First-principles data

compound & space group & functional & theoretical E_P at the smallest direct gap [eV] & theoretical optical absorption edge minus bandgap [eV] & Δn at 589 nm & 589 nm refractive index \\
\hline
BaCuO2 & Cmcm & r²SCAN+U & 0.00 & 0.25 & 1.221 & 2.80 \\